First-principles data

When a free-standing (0001) film of 6 cation layers cut from hexagonal (P-3m1) La2O3 (indexed on a 3.9 × 3.9 × 6.1 Å cell, bare) is calculated with HSE06 on r2SCAN+rVV10 geometries (remark: this method missed its lab check; the k-mesh can miss a band edge), the mean bulk-based ionization potential (IP) of the top and bottom surfaces is 6.29 eV. When a (110)-cut slab of B1-MgO (Fm-3m) with 10 cationic layers and vacuum on both sides (2×2 cell of area 50 Å², 2 O added to each side in a peroxo configuration) is calculated with one-shot HSE06 on r2SCAN+rVV10 orbitals and geometries (remark: this method missed its lab check; the k-mesh can miss a band edge), the mean bulk-based ionization potential (IP) of the top and bottom surfaces is 6.80 eV. When a freestanding ZrO$_{2}$ membrane with (100) faces and 8 cation layers, derived from the cubic Fm-3m polymorph (adsorbates: none, symmetry: constrained) is calculated with r2SCAN+rVV10 (remark: the same calculation in HSE06 missed its lab check; keeps its phase only while its symmetry is held; the k-mesh can miss a band edge), the mean bulk-based ionization potential (IP) of the top and bottom surfaces is 7.91 eV. We ran r2SCAN+rVV10 on a free-standing (100) film of 2 cation layers cut from monoclinic (P21/c) HfO2 (bare) (remark: not checked against measurements; the k-mesh can miss a band edge) and found that its ionization energy averaged over both surfaces is 7.64 eV, its electron affinity averaged over both surfaces is 3.48 eV and its calculated electronic band gap (counting any surface states) is 4.16 eV.